Computed values

Calculations on a surface Si atom (bonded to 3 N, and to Br of the adsorbate; 0.4 Å above the adsorbate-free surface's top heavy atom) beside reacted HBr (split into Br (on Si) and H (on N)) on pristine β-Si3N4(10-10) (areal coverage of 0.76 per square nanometer) with r²SCAN+rVV10 (remark: other products may be lower) yield a shortest bond length Si-N of 1.69 Å, a longest bond length Si-N of 1.75 Å and a bond length Si-Br (to the adsorbate) of 2.21 Å.